{"compound": "monoclinic Sr₂LaNbO₆", "space_group": "C2/m, No. 12", "method": "HSE06 hybrid DFT", "average distance from the La site to its 6 nearest neighbors [Å]": 2.380}